crystal & symmetry & system & functional & average DOS within approximately ±0.4 eV of the Fermi level [states/eV per atom] \\
\hline
ordered W$_{0.375}$Mo$_{0.625}$N & No. 8 & +3% (001) biaxial strain & DFT (r2SCAN) & 0.336 \\